Simulation summary

HSE06 hybrid DFT predicts that a (100) slab of calcium-ferrite-type Ga2CaO4 in #62 (Ca termination above O, from the bulk band edges) has an electron affinity of 0.94 eV.
r2SCAN with HSE06 band edges predicts that a magnesium-site vacancy (VMg) in ZnMgO2 in #166 (defect formation energy minimized over growth conditions) has an energy of formation for net charge +2 with the electron chemical potential at the VBM of 3.18 eV, an energy of formation for net charge -1 with the electron chemical potential at the VBM of 4.36 eV and an energy of formation for net charge -2 with the electron chemical potential at the VBM of 5.73 eV.